Computed values

With Meep, on r²SCAN, we obtain for Zr4C3N in R-3m a wire-grid extinction ratio at 365 nm of 24.9 dB and a wire-grid transmittance at 365 nm of 67 %.
Calculations on Ti2MoCu in P4/mmm with Meep, on r²SCAN yield a wire-grid extinction ratio at 365 nm of 35.0 dB and a wire-grid transmittance at 365 nm of 65 %.
Calculations on double perovskite LiLa2RuO6 (gap: G0W0, wavelength: 365, period: 100, width: 30, height: 150) with Meep, on r²SCAN with the gap of VASP's G0W0@r²SCAN yield a wire-grid extinction ratio at 365 nm of 4.1 dB and a wire-grid transmittance at 365 nm of 89 %.
Calculations on MnAl3 in P63/mmc with Meep, on r²SCAN+rVV10 yield a wire-grid extinction ratio at 365 nm of 34.6 dB and a wire-grid transmittance at 365 nm of 68 %.